Calculated properties

formula	system	functional	result
pair of neutral Sn and Sb atoms in vacuum	lowest-energy electronic solution found	scalar-relativistic r2SCAN	excitation energy from the lowest to the next electron configuration found at 0.5 Å 0.23 eV; excitation energy from the lowest to the next electron configuration found at 0.6 Å 0.86 eV; excitation energy from the lowest to the next electron configuration found at 0.7 Å 0.17 eV; excitation energy from the lowest to the next electron configuration found at 0.8 Å 0.14 eV; excitation energy from the lowest to the next electron configuration found at 0.9 Å 0.92 eV; excitation energy from the lowest to the next electron configuration found at 2.2 Å 0.56 eV
pair of neutral Cr and Pd atoms in vacuum	lowest-energy electronic solution found	scalar-relativistic r2SCAN	excitation energy from the lowest to the next electron configuration found at 1.3 Å 0.47 eV; excitation energy from the lowest to the next electron configuration found at 1.4 Å 0.09 eV; excitation energy from the lowest to the next electron configuration found at 1.5 Å 0.04 eV; excitation energy from the lowest to the next electron configuration found at 1.6 Å 0.29 eV; excitation energy from the lowest to the next electron configuration found at 1.8 Å 0.37 eV; excitation energy from the lowest to the next electron configuration found at 2 Å 0.30 eV
pair of neutral In and Ba atoms in vacuum	lowest-energy electronic solution found	scalar-relativistic r2SCAN	excitation energy from the lowest to the next electron configuration found at 0.35 Å 0.28 eV; excitation energy from the lowest to the next electron configuration found at 0.4 Å 0.99 eV; excitation energy from the lowest to the next electron configuration found at 0.7 Å 0.29 eV; excitation energy from the lowest to the next electron configuration found at 0.8 Å 0.17 eV; excitation energy from the lowest to the next electron configuration found at 0.9 Å 0.26 eV; excitation energy from the lowest to the next electron configuration found at 1 Å 0.24 eV
pair of neutral As and Y atoms in vacuum	lowest-energy electronic solution found	scalar-relativistic r2SCAN	excitation energy from the lowest to the next electron configuration found at 1.2 Å 0.54 eV; excitation energy from the lowest to the next electron configuration found at 1.3 Å 0.87 eV; excitation energy from the lowest to the next electron configuration found at 1.4 Å 0.42 eV; excitation energy from the lowest to the next electron configuration found at 1.5 Å 0.28 eV; excitation energy from the lowest to the next electron configuration found at 1.6 Å 1 eV; excitation energy from the lowest to the next electron configuration found at 1.8 Å 0.04 eV
pair of neutral Mg and Nb atoms in vacuum	lowest-energy electronic solution found	scalar-relativistic r2SCAN	excitation energy from the lowest to the next electron configuration found at 1.5 Å 0.09 eV; excitation energy from the lowest to the next electron configuration found at 1.6 Å 0.22 eV; excitation energy from the lowest to the next electron configuration found at 1.8 Å 0.67 eV; excitation energy from the lowest to the next electron configuration found at 2 Å 0.76 eV; excitation energy from the lowest to the next electron configuration found at 2.2 Å 0.51 eV; excitation energy from the lowest to the next electron configuration found at 2.4 Å 0.24 eV
pair of neutral Al and V atoms in vacuum	lowest-energy electronic solution found	scalar-relativistic r2SCAN	excitation energy from the lowest to the next electron configuration found at 1.8 Å 0.18 eV; excitation energy from the lowest to the next electron configuration found at 2 Å 0.35 eV; excitation energy from the lowest to the next electron configuration found at 2.2 Å 0.45 eV
an isolated pair of neutral Ni and Cd atoms	lowest electronic state found	scalar-relativistic r2SCAN	excitation energy from the lowest to the next electron configuration found at 0.3 Å 0.98 eV; excitation energy from the lowest to the next electron configuration found at 0.5 Å 0.56 eV; excitation energy from the lowest to the next electron configuration found at 0.8 Å 0.23 eV; excitation energy from the lowest to the next electron configuration found at 0.9 Å 0.47 eV; excitation energy from the lowest to the next electron configuration found at 1 Å 0.09 eV; excitation energy from the lowest to the next electron configuration found at 1.1 Å 0.27 eV
pair of neutral Ne and Sr atoms in vacuum	lowest-energy electronic solution found	scalar-relativistic r2SCAN	excitation energy from the lowest to the next electron configuration found at 0.6 Å 0.74 eV; excitation energy from the lowest to the next electron configuration found at 0.7 Å 0.04 eV; excitation energy from the lowest to the next electron configuration found at 0.8 Å 0.23 eV; excitation energy from the lowest to the next electron configuration found at 0.9 Å 0.01 eV; excitation energy from the lowest to the next electron configuration found at 1 Å 0.57 eV; excitation energy from the lowest to the next electron configuration found at 1.1 Å 0.82 eV
pair of neutral Al and Ar atoms in vacuum	lowest-energy electronic solution found	scalar-relativistic r2SCAN	excitation energy from the lowest to the next electron configuration found at 0.35 Å 0.43 eV; excitation energy from the lowest to the next electron configuration found at 0.5 Å 0.77 eV; excitation energy from the lowest to the next electron configuration found at 0.6 Å 0.51 eV; excitation energy from the lowest to the next electron configuration found at 0.8 Å 0.92 eV; excitation energy from the lowest to the next electron configuration found at 0.9 Å 0.06 eV; excitation energy from the lowest to the next electron configuration found at 1 Å 0.89 eV
pair of neutral He and As atoms in vacuum	lowest-energy electronic solution found	scalar-relativistic r2SCAN	excitation energy from the lowest to the next electron configuration found at 0.07 Å 0.81 eV; excitation energy from the lowest to the next electron configuration found at 0.1 Å 0.79 eV; excitation energy from the lowest to the next electron configuration found at 0.125 Å 0.97 eV; excitation energy from the lowest to the next electron configuration found at 1.6 Å 0.61 eV; excitation energy from the lowest to the next electron configuration found at 1.8 Å 0.33 eV; excitation energy from the lowest to the next electron configuration found at 2 Å 0.95 eV
pair of neutral Co and Cd atoms in vacuum	lowest-energy electronic solution found	scalar-relativistic r2SCAN	excitation energy from the lowest to the next electron configuration found at 1.3 Å 0.36 eV; excitation energy from the lowest to the next electron configuration found at 1.4 Å 0.19 eV; excitation energy from the lowest to the next electron configuration found at 1.5 Å 0.13 eV; excitation energy from the lowest to the next electron configuration found at 1.6 Å 0.35 eV; excitation energy from the lowest to the next electron configuration found at 1.8 Å 0.29 eV; excitation energy from the lowest to the next electron configuration found at 2 Å 0.22 eV
pair of neutral Mn and Cd atoms in vacuum	lowest-energy electronic solution found	scalar-relativistic r2SCAN	excitation energy from the lowest to the next electron configuration found at 2.8 Å 0.58 eV; excitation energy from the lowest to the next electron configuration found at 3 Å 0.79 eV
pair of neutral Li and Sr atoms in vacuum	lowest-energy electronic solution found	scalar-relativistic r2SCAN	excitation energy from the lowest to the next electron configuration found at 1.2 Å 0.12 eV; excitation energy from the lowest to the next electron configuration found at 1.3 Å 0.14 eV; excitation energy from the lowest to the next electron configuration found at 1.4 Å 0.15 eV; excitation energy from the lowest to the next electron configuration found at 1.5 Å 0.14 eV; excitation energy from the lowest to the next electron configuration found at 1.6 Å 0.11 eV; excitation energy from the lowest to the next electron configuration found at 1.8 Å 0.01 eV
pair of neutral Cs and W atoms in vacuum	lowest-energy electronic solution found	scalar-relativistic r2SCAN	excitation energy from the lowest to the next electron configuration found at 0.4 Å 0.23 eV; excitation energy from the lowest to the next electron configuration found at 0.5 Å 0.75 eV; excitation energy from the lowest to the next electron configuration found at 0.7 Å 0.70 eV; excitation energy from the lowest to the next electron configuration found at 1.2 Å 0.36 eV; excitation energy from the lowest to the next electron configuration found at 1.3 Å 0.10 eV; excitation energy from the lowest to the next electron configuration found at 1.4 Å 0.68 eV
an isolated pair of neutral Na and Ga atoms	lowest electronic state found	scalar-relativistic r2SCAN	excitation energy from the lowest to the next electron configuration found at 1.5 Å 0.63 eV; excitation energy from the lowest to the next electron configuration found at 1.6 Å 0.51 eV; excitation energy from the lowest to the next electron configuration found at 1.8 Å 0.22 eV; excitation energy from the lowest to the next electron configuration found at 2 Å 0.08 eV; excitation energy from the lowest to the next electron configuration found at 2.2 Å 0.36 eV; excitation energy from the lowest to the next electron configuration found at 2.4 Å 0.40 eV
an isolated pair of neutral Mg and Ti atoms	lowest electronic state found	scalar-relativistic r2SCAN	excitation energy from the lowest to the next electron configuration found at 0.15 Å 0.23 eV; excitation energy from the lowest to the next electron configuration found at 0.2 Å 0.58 eV; excitation energy from the lowest to the next electron configuration found at 0.25 Å 0.14 eV; excitation energy from the lowest to the next electron configuration found at 0.3 Å 0.38 eV; excitation energy from the lowest to the next electron configuration found at 0.35 Å 0.97 eV; excitation energy from the lowest to the next electron configuration found at 0.8 Å 0.57 eV
pair of neutral As and Nb atoms in vacuum	lowest-energy electronic solution found	scalar-relativistic r2SCAN	excitation energy from the lowest to the next electron configuration found at 1.2 Å 0.20 eV; excitation energy from the lowest to the next electron configuration found at 1.3 Å 0.69 eV; excitation energy from the lowest to the next electron configuration found at 1.5 Å 0.47 eV; excitation energy from the lowest to the next electron configuration found at 1.6 Å 0.10 eV; excitation energy from the lowest to the next electron configuration found at 1.8 Å 0.24 eV; excitation energy from the lowest to the next electron configuration found at 2 Å 0.26 eV
an isolated pair of neutral Zr and In atoms	lowest electronic state found	scalar-relativistic r2SCAN	excitation energy from the lowest to the next electron configuration found at 0.8 Å 0.50 eV; excitation energy from the lowest to the next electron configuration found at 0.9 Å 0.45 eV; excitation energy from the lowest to the next electron configuration found at 1 Å 0.31 eV; excitation energy from the lowest to the next electron configuration found at 1.1 Å 0.13 eV; excitation energy from the lowest to the next electron configuration found at 1.2 Å 0.01 eV; excitation energy from the lowest to the next electron configuration found at 1.3 Å 0.07 eV
an isolated pair of neutral Kr and Bi atoms	lowest electronic state found	scalar-relativistic r2SCAN	excitation energy from the lowest to the next electron configuration found at 0.8 Å 0.95 eV; excitation energy from the lowest to the next electron configuration found at 2.4 Å 0.56 eV; excitation energy from the lowest to the next electron configuration found at 2.6 Å 0.08 eV; excitation energy from the lowest to the next electron configuration found at 2.8 Å 0.57 eV; excitation energy from the lowest to the next electron configuration found at 3 Å 0.93 eV
pair of neutral O and K atoms in vacuum	lowest-energy electronic solution found	scalar-relativistic r2SCAN	excitation energy from the lowest to the next electron configuration found at 0.15 Å 0.45 eV; excitation energy from the lowest to the next electron configuration found at 0.2 Å 0.20 eV; excitation energy from the lowest to the next electron configuration found at 0.25 Å 0.34 eV; excitation energy from the lowest to the next electron configuration found at 0.3 Å 0.19 eV; excitation energy from the lowest to the next electron configuration found at 0.35 Å 0.60 eV; excitation energy from the lowest to the next electron configuration found at 0.45 Å 0.76 eV
pair of neutral Mn and Sn atoms in vacuum	lowest-energy electronic solution found	scalar-relativistic r2SCAN	excitation energy from the lowest to the next electron configuration found at 0.3 Å 0.89 eV; excitation energy from the lowest to the next electron configuration found at 0.45 Å 0.78 eV; excitation energy from the lowest to the next electron configuration found at 0.8 Å 0.25 eV; excitation energy from the lowest to the next electron configuration found at 0.9 Å 0.12 eV; excitation energy from the lowest to the next electron configuration found at 1 Å 0.13 eV; excitation energy from the lowest to the next electron configuration found at 1.1 Å 0.21 eV
pair of neutral K and Re atoms in vacuum	lowest-energy electronic solution found	scalar-relativistic r2SCAN	excitation energy from the lowest to the next electron configuration found at 0.9 Å 0.37 eV; excitation energy from the lowest to the next electron configuration found at 1.2 Å 0.88 eV; excitation energy from the lowest to the next electron configuration found at 1.3 Å 0.19 eV; excitation energy from the lowest to the next electron configuration found at 1.5 Å 0.04 eV; excitation energy from the lowest to the next electron configuration found at 1.6 Å 0.33 eV; excitation energy from the lowest to the next electron configuration found at 1.8 Å 0.53 eV
pair of neutral Zn and Nb atoms in vacuum	lowest-energy electronic solution found	scalar-relativistic r2SCAN	excitation energy from the lowest to the next electron configuration found at 0.8 Å 0.17 eV; excitation energy from the lowest to the next electron configuration found at 0.9 Å 0.12 eV; excitation energy from the lowest to the next electron configuration found at 1 Å 0.08 eV; excitation energy from the lowest to the next electron configuration found at 1.1 Å 0.21 eV; excitation energy from the lowest to the next electron configuration found at 1.2 Å 0.20 eV; excitation energy from the lowest to the next electron configuration found at 1.3 Å 0.11 eV
pair of neutral Ni and Sn atoms in vacuum	lowest-energy electronic solution found	scalar-relativistic r2SCAN	excitation energy from the lowest to the next electron configuration found at 0.35 Å 0.15 eV; excitation energy from the lowest to the next electron configuration found at 0.45 Å 0.44 eV; excitation energy from the lowest to the next electron configuration found at 0.8 Å 0.10 eV; excitation energy from the lowest to the next electron configuration found at 0.9 Å 0.43 eV; excitation energy from the lowest to the next electron configuration found at 1 Å 0.63 eV; excitation energy from the lowest to the next electron configuration found at 1.2 Å 0.88 eV